| Compound | Space group | Method | Result |
|---|---|---|---|
| Cm3Si2S8Br | C2/c | r2SCAN meta-GGA | energy above hull (E_hull) 0.0 meV/atom; atomisation energy per atom 4.89 eV atom⁻¹; crystallographic density Dx 5.85 g/cm^3; net magnetisation 7 μB per formula unit; formation enthalpy with spin-orbit coupling -1.613 eV atom⁻¹ |
| PdFe2TlBr8 | Cm, No. 8 | r2SCAN+U+rVV10 | electron effective mass m* 2.00 m₀ |
| Au2MgLu | Fm-3m, No. 225 | r2SCAN meta-GGA | average Bader charge of Lu 1.74 e; average Bader charge of Mg 1.58 e; average Bader charge of Au -1.66 e |
| ZrDy2S5 | Pnma, No. 62 | r2SCAN meta-GGA | C11 133 GPa; C12 69.6 GPa; C13 56.8 GPa; C22 175 GPa; C23 59.4 GPa; C33 155 GPa |
| Ga5Ag5Ba2 | Amm2, No. 38 | r2SCAN meta-GGA | real permittivity ε′ at 633 nm -7.2; ε2 at 633 nm 23 |
| Ni5Te2O12 | C2, No. 5 | r2SCAN+U | C44 39.9 GPa; C55 58.0 GPa; C66 75.0 GPa; C15 -2.1 GPa; C25 -0.6 GPa; C35 -7.1 GPa |
| PtRhNb6 | Pm-3, No. 200 | r2SCAN meta-GGA | unscreened intraband plasma energy 2.87 eV; lowest plasmon energy ħω_pl 16.35 eV; negative of the ratio of the real to the imaginary part of the permittivity at 633 nm 0.14; total solar absorptance of an opaque surface 32 %; fraction of daylight transmitted by a 10-nm-thick film 10 %; ⟨ε2^inter⟩ (800–2500 nm) 72 |
| K2HgNp3O12 | C2/m | r2SCAN meta-GGA | potassium 3p occupation number per atom 6.0; centre of gravity of the occupied K 3p states with respect to the top of the valence band -12.41 eV; mercury 5d occupation number per atom 9.7; centre of gravity of the occupied Hg 5d states with respect to the top of the valence band -5.77 eV; neptunium 6d occupation number per atom 1.7; centre of gravity of the occupied Np 6d states with respect to the top of the valence band -3.83 eV |
| C4H14Br4N2Pb | P-1, No. 2 | r2SCAN + SOC | bandgap (r2SCAN, SOC included) 2.10 eV |
| tin(II) methylphosphonate (CH3O3PSn) | P2_1/c, No. 14 | r2SCAN+rVV10 | C44 10.1 GPa; C55 25.0 GPa; C66 7.8 GPa; C15 8.3 GPa; C25 0.5 GPa; C35 7.2 GPa |
| ZrCu2Se2S | C2/m, No. 12 | r2SCAN meta-GGA | energy above hull (E_hull) 9 meV/atom; atomisation energy per atom 4.51 eV atom⁻¹; crystallographic density Dx 5.43 g/cm^3 |
| BPN3H9 | P2_1/c, No. 14 | r2SCAN+rVV10 | energy separation between the two highest valence bands 0.00 eV |
| GdLaO2Cl2 | P4mm, No. 99 | r2SCAN meta-GGA | average Bader charge of La 2.12 e; average Bader charge of Gd 2.15 e; average Bader charge of O -1.35 e; average Bader charge of Cl -0.79 e |
| SrLiB9O15 | R3c, No. 161 | r2SCAN meta-GGA | shortest B–O distance 1.35 Å; shortest Li–O distance 1.98 Å; shortest Sr–O distance 2.71 Å |
| Bi2AuPd9 | P4/mmm, No. 123 | r2SCAN meta-GGA | shortest Pd–Au distance 2.82 Å; shortest Pd–Bi distance 2.82 Å; nearest-neighbour Pd–Pd distance 2.82 Å |
| Rh5FeCr6 | Immm, No. 71 | r2SCAN meta-GGA | partial DOS of Cr 3d states at EF per eV and Cr atom 0.83; partial DOS of Fe 3d states at EF per eV and Fe atom 0.59; partial DOS of Rh 4d states at EF per eV and Rh atom 0.67 |
| NaPbPdO4 | C2/c | r2SCAN meta-GGA | average Bader charge of Na 0.88 e; average Bader charge of Pb 2.02 e; average Bader charge of Pd 1.26 e; average Bader charge of O -1.04 e |
| TaInPdO6 | P4_2nm, No. 102 | r2SCAN meta-GGA | shortest Ta–O distance 1.97 Å; shortest Pd–O distance 1.99 Å; shortest In–O distance 2.12 Å |
| Y4BSe3 | Cmmm, No. 65 | r2SCAN meta-GGA | V/N 23.1 Å³ per atom |
| Dy3PmLi4Se8 | R-3m, No. 166 | r2SCAN meta-GGA | E_f -1.95 eV atom⁻¹ |
| Pd2Y5Te | I4/mcm, No. 140 | r2SCAN meta-GGA | shortest Y–Pd distance 2.97 Å; shortest Y–Te distance 3.32 Å |
| C6H6N4O4 | Cc | r2SCAN+rVV10 | average Bader charge of C 0.22 e; average Bader charge of H 0.31 e; average Bader charge of O -0.53 e; average Bader charge of N -0.27 e |
| V2AtCl5 | Pm, No. 6 | r2SCAN+U+rVV10 | mean Bader basin volume V_Bader of V 9.6 Å3; mean Bader basin volume V_Bader of At 45.4 Å3; mean Bader basin volume V_Bader of Cl 30.3 Å3 |
| VCr2Pt9 | P4/mmm | r2SCAN meta-GGA | partial DOS of V 3d states at EF per eV and V atom 1.66; partial DOS of Cr 3d states at EF per eV and Cr atom 1.37; partial DOS of Pt 5d states at EF per eV and Pt atom 1.02 |
| Ni2NbB4 | Immm, No. 71 | r2SCAN meta-GGA | unscreened plasma frequency 4.19 eV; r.m.s. Fermi speed 3.83 ×10⁵ m/s; ρλ 11.9 ×10⁻¹⁶ Ω m²; minimum plasma energy ħω_p 2.77 eV; max. plasma freq. 5.17 eV; ρ × λ (best axis) 7.65 ×10⁻¹⁶ Ω m² |
| Sn4Zn3IrBa2 | P-4m2, No. 115 | r2SCAN meta-GGA | partial DOS of Ba 5d states at EF per eV and Ba atom 0.54; partial DOS of Ir 5d states at EF per eV and Ir atom 1.09; partial DOS of Zn 3d states at EF per eV and Zn atom 0.012; partial DOS of Sn 5s states at EF per eV and Sn atom 0.076; partial DOS of Sn 5p states at EF per eV and Sn atom 0.48 |
| Zn4Pd5Sc | P4/mmm, No. 123 | r2SCAN meta-GGA | intensity reflection coefficient at 450 nm 45 %; intensity reflection coefficient at 550 nm 51 %; intensity reflection coefficient at 633 nm 62 %; intensity reflection coefficient at 650 nm 64 % |
| WCaF6 | R-3, No. 148 | r2SCAN+U | effective density of states for holes at room temperature 1.5e+21 cm⁻³; splitting between the top valence band and the next same-spin band 0.00 eV |
| Sn3PS4Cl3 | R3 | r2SCAN+rVV10 | chlorine 3p occupation number per atom 5.4; centre of gravity of the occupied Cl 3p states with respect to the top of the valence band -2.54 eV |
| MnV(PO4)2F2 | P-1 | r2SCAN+U | V/N 11.9 Å³ per atom |
| CrN2H6F3 | C2/m, No. 12 | HSE06 hybrid DFT | largest sphere-integrated Cr moment magnitude 2.41 Bohr magnetons |
| BiBaCsI6 | P312, No. 149 | r2SCAN+rVV10 | magnitude of the Ba quadrupole coupling constant 16.4 MHz; highest pure quadrupole resonance frequency of barium 8.20 MHz; EFG Vzz (Bi) -1.34 ×10²¹ V/m²; EFG asymmetry parameter η at the Bi site 0.00; magnitude of the Bi quadrupole coupling constant 13.7 MHz; highest pure quadrupole resonance frequency of bismuth 2.28 MHz |